Simulation summary

Task: estimate the RPBE result for tetragonal ZnCs3Cl5 (I4/mcm, tetragonal) (remark: doubtful: it includes the strain energy of another functional's geometry).
Answer: formation enthalpy -1.70 eV per atom

Q: What does RPBE give for tetragonal SnNbPb2O6 (P4mm, tetragonal) (remark: doubtful: it includes the strain energy of another functional's geometry)?
A: The formation enthalpy is -1.54 eV per atom.